Simulation summary

[r2SCAN+rVV10] MoOCl₄ adsorption complex on clean Ru(0001), coverage 0.99 per nm², reacted: split into MoOCl (on Ru) and 3 × Cl (on Ru), 3 Mo-Cl bonds opened (remark: this method missed its lab check): energy of reactive adsorption from the gas phase, negative for exothermic adsorption = -6.54 eV
[ωB97M(2)//PBE0-D3(BJ)] the gas-phase reaction CoI(CO)4 → CoI(CO)3 + CO (remark: this method missed its lab check; far from the other functionals; a ground state's spin is unsure): enthalpy of bond dissociation at 298 K = 207.4 kJ/mol
[rev-vdW-DF2] CH₂CH on C-precovered Ir(111) (3.9 C/nm²), 1.03 nm² surface supercell (remark: this method missed its lab check on clean surfaces; the search may have missed a lower arrangement of the layer): formation energy w.r.t. CH₄(g) + H₂(g) = 1.66 eV
[harmonic transition-state theory on rev-vdW-DF2] the reaction Al(CH3)Cl2* → AlCl2* + CH3* on Al/Sc-terminated Al3Sc(111) (remark: this method missed its lab check on barriers): log₁₀ of the forward rate constant kf (s⁻¹) at 200 °C = 3.8, log₁₀ of the forward rate constant kf (s⁻¹) at 300 °C = 5.2, log₁₀ of the forward rate constant kf (s⁻¹) at 400 °C = 6.2, log10 of the reverse rate coefficient in s⁻¹ per surface site at 300 °C, for unit coverages of the reacting species = 7.7, log10 of the reaction probability per gas-surface collision at 300 °C = 0.0
[transition-state theory on rev-vdW-DF2//r2SCAN+rVV10] amorphous SiO2 with 4.1 OH per nm², reaction O-H* + HfCp2Cl2 → O-Hf(C5H5)Cl2* + CpH (HfCp2Cl2 = dichlorobis(cyclopentadienyl)hafnium) at a full inhibitor layer of (dimethylamino)trimethylsilane (bound by SiMe3(NMe2) + H* → SiC3H9* + C2H7N; 2.8 per nm²), less one molecule per cell,, 1.45 nm² cell, gas at 10 Pa (remark: not checked against measurements; one patch of a glass that a learned potential made; the slab has a lower form; with estimated vibrations): log k (base 10, k in s⁻¹) for the surface reaction from the adsorbed state at 250 °C = -8.6
[RPBE//rev-vdW-DF2] adsorbed Al(CH₃)I on Mo(110) (remark: the same calculation in rev-vdW-DF2 missed its lab check; an adsorbate has partly split; a pose with a barely broken bond is lower; some starts fell apart, so it may be short-lived): formation energy relative to Al(s), CH₄(g), HI(g) and H₂(g) = -2.11 eV
[r2SCAN-D4/SMD//B3LYP-D4] breaking of the Si–O bond by an aqueous HF₂⁻ ion in a Si(NHSiH₃)(OSiH₃)(OH)-OSiH₃ cluster representing silicon oxynitride, 1 M etchant, 3 more waters treated explicitly, associative channel (remark: this method missed its lab check; the change with temperature is unreliable): log10(k_Eyring/s⁻¹) per bond at 80 °C with 1 mol/L etchant = 5.4
[HSE06] zincblende Ge₀.₅Si₀.₅, Br dopant on a Ge site (Br_Ge): nearest-neighbour Br–Si distance, charge state -1 = 2.40 Å, distance of the Br atom from the lattice site, charge -1 = 1.29 Å